trigonal C₂N₂Nb₃V (space group P3m1); GGA-PBEsol; lattice parameter a: 2.935 Å; unit-cell edge length c: 11.16 Å; calculated density: 7.614 g/cm3; avg. NN distance rNN: 2.180 Å
rhombohedral BiNa₂O₆Sb (space group R3); r²SCAN; harmonic mean of the directional hole effective masses: 4.350 m₀
tetragonal indium monotelluride (InTe) (space group I4/mcm); GGA-PBEsol; minimum optical phonon frequency ω_min at the Γ point (imaginary modes negative): -39.78 cm-1
monoclinic BiS₄V (space group P2/m); PBE+D3(BJ); atomic volume: 20.2 Å³/atom
BiAlSe3 (space group R3c); MACE-MPA-0 (machine-learned potential); formation enthalpy: -0.50 eV/atom
trigonal GeSi (space group P-3m1); GGA-PBE; minimum optical phonon frequency ω_min at the Γ point (imaginary modes negative): 72.73 cm-1
orthorhombic Mo₃S₈Ta (space group Imm2), biaxially strained by +4.5% in the (010) plane, cell otherwise fixed; LDA; D(E) averaged from about 0.4 eV below to about 0.4 eV above EF: 0.267 states/eV per atom; strain energy per atom: 58.34 meV/atom; avg. in-plane stress (+ = tension): 11.15 GPa
VN (space group P63mc), at 9 GPa; BLYP; total DOS at the Fermi energy: 0.507 states/eV per atom; average Fermi velocity: 2.325 10⁵ m/s; H − HB1: 166.4 meV/atom
orthorhombic Mo₂Se₃Te (space group Imm2); PBE+D3(BJ); harmonic mean of the directional hole effective masses: 1.141 m₀
Pd4SiGe (space group P-6m2); GGA-PBEsol (remark: without LO-TO splitting); ω_max(Γ): 295 cm-1
orthorhombic CoGe₃Nb₃Pd₂ (space group Amm2); r²SCAN; atomic volume: 15.2 Å³/atom
hexagonal Fe₃Te₃Tl (space group P6₃/m); SevenNet-l3i5 (machine-learned potential); formation enthalpy: -0.18 eV/atom
monoclinic PdPt₃Si₄Zr₄ (space group Pm); GGA-PBE; formation enthalpy: -1.14 eV/atom
monoclinic F₅O₇V₆ (space group C2); HSE06; magnetization M: 0.61 μB/atom
hexagonal GaN₂Si (space group P6₃/mmc); GGA-PBEsol; atomic volume: 11.3 Å³/atom
rhombohedral AuSSbSe (space group R3m), P = 3 GPa; GGA-PBEsol; atomic volume: 25.9 Å³/atom